InGaZnO₄ (amorphous, quench rate = 3 K/ps), O atom (bonded to 1 In, 1 Ga and 1 Zn at 1.86 to 2.13 Å), undefected host, quenched structure no. 4 by HSE06 on r²SCAN geometries (remark: such values missed their lab check; a learned potential made the glass; the sign means little, as η is near 1) => ¹⁷O quadrupole coupling constant (C_Q) 3.02 MHz